Crystal; Case; Theory; Remark; Result
p-OSG (SiCOH) with 2 CH3 per 3 Si (cell composition Si₂₇C₁₈O₄₅H₅₄); reaction Si-CH3 + H2O → Si-OH + CH4 of one molecule with one Si-CH3 bond, transition state for one representative 1.84 Å Si–C bond, attacked Si coordinated by 3 O and 1 C, leaving C by 3 H and 1 Si at 111°, 111° and 112° to that bond; r2SCAN+rVV10; the glass is a bond-switching model; "q_Bader(attacked Si) 3.20 e; Bader charge q(C) of the leaving atom -0.64 e; Bader charge on the O atom of the molecule -1.37 e; QTAIM charge of the transferred H atom 0.48 e"
a-SiCN:H with 39 at.% H (modeled as Si₃₆N₂₂C₂₈H₅₄); reaction Si-C + NH3 → Si-NH2 + H-C of one molecule with one Si-C bond, product geometry, one site chosen for a low TS energy (before reaction: bond length 1.96 Å, Si under attack bound to 1 N and 3 C, departing C bound to 1 H and 3 Si at 102°, 111° and 121° from the bond); r2SCAN+rVV10; the glass is a bond-switching model; "q_Bader(attacked Si) 2.93 e; Bader charge q(C) of the leaving atom -1.38 e; Bader charge on the N atom of the molecule -1.62 e; QTAIM charge of the transferred H atom -0.05 e"